DFT results

Crystal & Symmetry & System & Method & Lattice contribution to the thermal conductivity at 300 K, maximum over all directions (Boltzmann transport, machine-learnt potential) [W/m-K] & Phonon thermal conductivity κ$_{ph}$ in the direction where it is lowest, from the Boltzmann equation with an ML potential at 300 K [W/m-K] & κ$_{ph}$ anisotropy ratio (max/min, 300 K, MLFF + BTE) & Average isotopically pure lattice thermal conductivity at 300 K (BTE, machine-learning potential) [W/m-K] & Mean frequency-normalised phonon linewidth at 300 K from MLIP-based Boltzmann transport [%] & Thermal-conductivity-weighted median phonon mean free path at 300 K from the BTE with a machine-learning interatomic potential [nm] \\
\hline
CdF2 & P42/mnm & temperature: 300 & PET-MAD & 3.15 & 2.73 & 1.15 & 2.88 & 6.6 & 5.8 \\